Computed values

| crystal | space group | system | method | remark | shortest Li–X distance (X in the first shell) [angstrom] | longest center-to-vertex distance in the Li coordination polyhedron [angstrom] |
|---|---|---|---|---|---|---|
| Li3SbNi2O6 | C2/c | - | GGA-PBE | - | 1.983 | 2.280 |
| LiTaO₃ | #15 | - | GGA-PBE | - | 2.015 | 2.265 |
| LiC | #71 | +4.5% (001) biaxial strain, out-of-plane dimension fixed | GGA-PBEsol | doubtful | 2.283 | 2.552 |
| NaLi2Sc3N3Cl3 | Cm | - | GGA-PBEsol | - | 2.229 | 2.245 |
| monoclinic Li₂ZrO₃ | #15 | - | GGA-PBE | - | 2.057 | 2.430 |
| Li₆SbBi | #166 | +0.5% biaxial strain parallel to (0001) | r2SCAN meta-GGA | doubtful | 2.823 | 2.888 |